Simulation summary

Cr6AlGe (space group Pm-3)
functional: LDA
remark: doubtful: it includes the strain energy of another functional's geometry
formation energy from the elements: -0.1 eV per atom

Ni₄ZrTi₂Sb₄ (space group I4̄2m), applied [100]–[001] shear of +4.5%
functional: PBEsol
strain energy: 7.491 meV per atom
τ: 2.872 GPa

ordered Zr₀.₅Ti₀.₅Br₄ (space group P2), at the lattice parameters of HfZrBr₈
functional: HSE06+D3
avg. NN distance rNN: 2.479 Å
average distance from the Ti site to its 6 nearest neighbors: 2.531 Å

PtRuCaSi₂ (space group I4̄m2)
functional: r2SCAN
formation energy from the elements: -0.9 eV per atom